Calculated properties

[r²SCAN] Mg3RhAg2 (No. 123): V/N = 16.9 Å³ per atom
[HSE06+D3(BJ)] ZrS2 (No. 166), at 1.5 GPa: calculated E_g^dir = 2.157 eV
[HSE06] Fe8Co2AlSn (No. 139): calculated band gap E_g = 0.00 eV
[r²SCAN] Mg4RhAu (P4/mmm): V/N = 17.7 Å³ per atom
[PBEsol] Cd3Pt4In (No. 139): bulk modulus B = 170 GPa
[WC] Zr2IrCo3 (R-3m): N(E) within ~0.2 eV of E_F = 1.194 states/eV per atom
[PBEsol] LuIr2Al3 (No. 191): lowest zone-centre optic mode frequency (negative when imaginary) = 94.51 cm^-1, basal-plane ρ_e-ph at 300 K = 33.50 μΩ·cm, phonon-induced electrical resistivity in the c direction at 300 K = 10.16 μΩ·cm, EPC constant λ = 0.532, electronic mean free path at T = 300 K = 7.463 nm
[r²SCAN] AgZr4InC2 (No. 187): N(E) within ~0.2 eV of E_F = 0.605 states/eV per atom
[MACE-MPA-0 (machine-learned potential)] PtSi2 (Fm-3m): lowest zone-centre optic mode frequency (negative when imaginary) = 190.3 cm^-1
[LDA] Sn2PbGeSe2Te2 (No. 6): V/N = 27.6 Å³ per atom
[r²SCAN+D4] KLi2BiS4 (No. 121) (remark: doubtful: it includes the strain energy of another functional's geometry): formation enthalpy = -0.94 eV/atom
[PBEsol] Heusler ZrRu2Sn, +0.5% biaxial strain in the (001) plane: V/N = 16.5 Å³ per atom
[SevenNet-l3i5 (machine-learned potential)] KClF6 (R-3), +0.75% uniaxial strain along [11-20]: V/N = 15.0 Å³ per atom
[HSE06] Cd3SnTe4 (No. 121), on the lattice of Zn3SnTe4: calculated E_g^dir = 1.676 eV
[LDA] Sc2C (No. 227): N(E) within ~0.4 eV of E_F = 0.827 states/eV per atom
[HISS] SrMnSn (No. 129): magnetization M = 0.00 Bohr magnetons per atom